Simulation summary

BaMg4In2 [R-3m]; r2SCAN; number of 5p electrons per barium atom in filled states: 6.0; centroid of the occupied Ba 5p PDOS (E_F = 0): -13.92 eV; number of 5s electrons per indium atom in filled states: 1.6; centroid of the occupied In 5s PDOS (E_F = 0): -5.47 eV; number of 5p electrons per indium atom in filled states: 3.7; centroid of the occupied In 5p PDOS (E_F = 0): -1.70 eV